First-principles data

Formula, System, Theory, Remark, Result
Si0.5Ge0.5(100)(2×1) surface with one chlorine atom bonded to each end of every dimer, "surface Si atom (bonded to Cl, Si and 2 Ge, and to N of the adsorbate; 1.9 Å below the adsorbate-free surface's top heavy atom) beside intact adsorbed aniline, adsorbate coverage of 0.82 per nm²", HSE06 ΔSCF on r2SCAN+rVV10 geometries, one random arrangement of the alloy, "Si 2p3/2 binding energy (referenced to the vacuum level of the adsorbate-free surface, calibrated to one measured line) 106.75 eV; ΔBE(Si 2p3/2) vs. the substrate peak 1.32 eV"
bare C54-phase TiSi2(001), "Si atom (in C3H9Si; bonded to 3 C, and to Si of the surface) of reacted SiMe3F (split into C3H9Si (on Si and Ti) and F (on Ti)), adsorbate coverage of 0.64 per nm²", r2SCAN ΔSCF on r2SCAN+rVV10 geometries, "its lab check passed, but had no case like this; the thin slab distorts; the surface is metastable, as it has a lower form; other products may be lower", "Si 2p3/2 core-level binding energy (CLBE, Fermi-level reference, aligned to one measured peak) 100.05 eV; ΔBE(Si 2p3/2) vs. the substrate peak 1.07 eV; Si 2p3/2 initial-state shift vs. the substrate line 0.11 eV; screening component of the substrate-referenced silicon 2p3/2 binding-energy shift 0.96 eV"
α-cristobalite SiO2(101) with 2.4 OSiMe3 and 2.4 OH per nm², "Si atom (in Cl2Si; bonded to 2 Cl, and to C and Si of the surface) of reacted SiCl2 (turned into CH3Cl2Si (with CH3 from the slab, on Si)), coverage 0.61 per nm²", HSE06 ΔSCF on r2SCAN+rVV10 geometries, "its lab check passed, but had no case like this; one of several forms of this termination; other products may be lower", "Si 2p3/2 binding energy (referenced to the vacuum level of the adsorbate-free surface, calibrated to one measured line) 106.51 eV; ΔBE(Si 2p3/2) vs. the substrate peak -1.36 eV"
H-terminated 4H-SiC(0001) (one H per surface Si), "surface Si atom (bonded to 3 C, and to F of the adsorbate; level with the adsorbate-free surface's top heavy atom; one of 2 alike) beside reacted ClF3 (split into ClF (with no bond to the surface) and 2 × F (on Si)), adsorbate coverage of 1.02 per nm²", HSE06 ΔSCF on r2SCAN+rVV10 geometries, other products may be lower, "Si 2p3/2 binding energy (referenced to the vacuum level of the adsorbate-free surface, calibrated to one measured line) 106.29 eV; ΔBE(Si 2p3/2) vs. the substrate peak 0.65 eV"
bare Co(0001) slab, "Si atom (bonded to 2 H, and to 3 Co of the surface; one of 2 alike) of intact adsorbed Si2H6, adsorbate coverage of 1.19 per nm²", RPBE ΔSCF on r2SCAN+rVV10 geometries, "its lab check passed, but had no case like this; partly dissociated, with a bond stretched by over 18%; at best metastable, as a reacted form is lower", "Si 2p3/2 core-level binding energy (CLBE, Fermi-level reference, aligned to one measured peak) 99.87 eV"
"bare cubic TaN(100), distorted", "Si atom (in SiH; bonded to H, and to N and 2 Ta of the surface) of reacted SiH3 (split into SiH (on N and Ta) and 2 × H (on Ta)), coverage 0.65 per nm²", PBEsol ΔSCF on r2SCAN+rVV10 geometries, "its lab check passed, but had no case like this; the thin slab distorts; the surface is metastable, as it has a lower form; the slab is probably too thin, so it may be 0.4 eV off; other products may be lower", "Si 2p3/2 core-level binding energy (CLBE, Fermi-level reference, aligned to one measured peak) 99.71 eV"
"hydroxylated α-Al2O3(0001), with 15.3 bridging OH per nm²", "Si atom (in SiH; bonded to H, and to 3 O of the surface) of the adsorbed product of the step O-H* + (O)2SiHCl* → (O)3SiH* + HCl (earlier: SiHCl3 binds at O-H and loses Cl as HCl, then the grafted group loses Cl as HCl to another O-H), coverage 0.73 per nm²", PBEsol ΔSCF on r2SCAN+rVV10 geometries, "its lab check passed, but had no case like this; the product may have lower forms", "Si 2p3/2 binding energy (referenced to the vacuum level of the adsorbate-free surface, calibrated to one measured line) 105.59 eV"
bare β-Si3N4(10-10), "surface Si atom (bonded to 3 N; 0.1 Å below the adsorbate-free surface's top heavy atom; one of 2 alike) beside intact adsorbed CO, coverage 0.76 per nm²", r2SCAN ΔSCF on r2SCAN+rVV10 geometries, "its lab check passed, but had no case like this; a bond of the surface opens; less sure, as electrons probably drifted into a level that the hole pulls down", "Si 2p3/2 binding energy (referenced to the vacuum level of the adsorbate-free surface, calibrated to one measured line) 107.73 eV; ΔBE(Si 2p3/2) vs. the substrate peak 0.34 eV; screening component of the substrate-referenced silicon 2p3/2 binding-energy shift -0.16 eV"
TiN(111) with a complete NH monolayer at the would-be N positions, "Si atom (in SiH3; bonded to 3 H, and to N of the surface) of the adsorbed product of the step N-H* + SiH3(NiPr2) → N-SiH3* + HNiPr2, adsorbate coverage of 1.08 per nm²", RPBE ΔSCF on r2SCAN+rVV10 geometries, "its lab check passed, but had no case like this; an idealized termination; the product may have lower forms; the hole is probably overscreened in this small cell", "Si 2p3/2 core-level binding energy (CLBE, Fermi-level reference, aligned to one measured peak) 100.97 eV"
Si(100)-(2×1) slab with one OH at the same end of every dimer in a row and one H at the opposite end, "surface Si atom (bonded to H and 2 Si, and to C of the adsorbate; 1.4 Å below the adsorbate-free surface's top heavy atom) beside reacted NiCp2 (inserted into a surface Si-Si bond), adsorbate coverage of 0.85 per nm²", r2SCAN ΔSCF on r2SCAN+rVV10 geometries, "its lab check passed, but had no case like this; the surface is metastable, as it has a lower form; other products may be lower", "Si 2p3/2 binding energy (referenced to the vacuum level of the adsorbate-free surface, calibrated to one measured line) 103.91 eV; ΔBE(Si 2p3/2) vs. the substrate peak 0.34 eV; Si 2p3/2 initial-state shift vs. the substrate line -0.07 eV; screening component of the substrate-referenced silicon 2p3/2 binding-energy shift 0.41 eV"
bare hexagonal La2O3(0001) surface, "Si atom (bonded to N and 3 C; one of 2 alike) of intact adsorbed SiMe3(NHSiMe3), adsorbate coverage of 0.83 per nm²", r2SCAN ΔSCF on r2SCAN+rVV10 geometries, "its lab check passed, but had no case like this; a little less sure, as it converged slowly", "Si 2p3/2 binding energy (referenced to the vacuum level of the adsorbate-free surface, calibrated to one measured line) 105.46 eV"
"fluorinated w-ZnO(10-10), 11.9 F nm⁻²", "Si atom (in H2ISi; bonded to 2 H and I, and to F of the surface) of reacted SiH2I2 (split into FH2ISi (with F from the slab, with no bond to the surface) and I (on Zn)), adsorbate coverage of 0.75 per nm²", HSE06 ΔSCF on r2SCAN+rVV10 geometries, "its lab check passed, but had no case like this; the surface is metastable, as it has a lower form; other products may be lower", "Si 2p3/2 binding energy (referenced to the vacuum level of the adsorbate-free surface, calibrated to one measured line) 108.52 eV"
bare Cu(100) slab, "Si atom (in Cl5Si2; bonded to 3 Cl and Si) of reacted Si2Cl6 (split into Cl5Si2 (on Cu) and Cl (on Cu)), adsorbate coverage of 0.99 per nm²", PBEsol ΔSCF on r2SCAN+rVV10 geometries, "its lab check passed, but had no case like this; other products may be lower", "Si 2p3/2 core-level binding energy (CLBE, Fermi-level reference, aligned to one measured peak) 102.08 eV"
bare Ta(110) slab, "Si atom (bonded to N and 3 C) of intact adsorbed SiMe3(NMe2), adsorbate coverage of 0.81 per nm²", r2SCAN ΔSCF on r2SCAN+rVV10 geometries, "its lab check passed, but had no case like this", "Si 2p3/2 core-level binding energy (CLBE, Fermi-level reference, aligned to one measured peak) 101.36 eV"
clean monoclinic HfO2(-111) slab, "Si atom (bonded to 3 H and N, and to O of the surface) of intact adsorbed SiH3(NiPr2), adsorbate coverage of 0.76 per nm²", r2SCAN ΔSCF on r2SCAN+rVV10 geometries, "its lab check passed, but had no case like this; at best metastable, as a reacted form is lower", "Si 2p3/2 binding energy (referenced to the vacuum level of the adsorbate-free surface, calibrated to one measured line) 105.72 eV"
bare Rh(111) slab, "Si atom (in C2H6Si; bonded to 2 C, and to 3 Rh of the surface) of the adsorbed product of the step SiMe3* → SiMe2* + Me* (earlier: SiMe3(NMe2) dissociates at its bond to NMe2), adsorbate coverage of 1.01 per nm²", PBEsol ΔSCF on r2SCAN+rVV10 geometries, "its lab check passed, but had no case like this; the product may have lower forms", "Si 2p3/2 core-level binding energy (CLBE, Fermi-level reference, aligned to one measured peak) 99.25 eV"